Calculated properties

formula & system & method & remark & zinc-67 quadrupolar coupling C_Q [MHz] \\
\hline
low-density a-InGaZnO4 (ρ = 5.53 g/cm³) & Zn atom (bonded to 5 O; to 4 O without the defect; 2.91 Å from the defect) at interstitial H (charge +1; as a hydroxyl; nearest metals Ga at 2.3 Å, Zn at 2.6 Å, Zn at 2.9 Å, Zn at 3.6 Å and Zn at 3.6 Å) & HSE06 on r2SCAN geometries & such values missed their lab check; a learned potential made the glass; includes a lasting rearrangement of the glass & -27.6 \\